Simulation summary

bare Rh(111), surface Rh atom (bonded to 9 Rh, and to Cl of the adsorbate; level with the adsorbate-free surface's top heavy atom; one of 8 alike) beside reacted PCl3 (split into P (on Rh) and 3 × Cl (on Rh)), coverage 1.01 per nm² by PBEsol ΔSCF on r2SCAN+rVV10 geometries (remark: its lab check passed, but had no case like this; other products may be lower) -> Rh 3d5/2 XPS peak position on a Fermi-referenced binding-energy scale calibrated with one measured line 306.89 eV, Rh 3d5/2 chemical shift referenced to the substrate's own Rh 3d5/2 line -0.33 eV